Calculated properties

MnFe2Co2 (Imm2, No. 44), -3% uniaxial deformation along [100] by DFT-PBEsol (remark: doubtful) => magnetic moment per atom 0.3 μB per atom
Gd5Fe2B6 (R-3m, No. 166) by PBE+U => magnetic moment per atom 2.7 μB per atom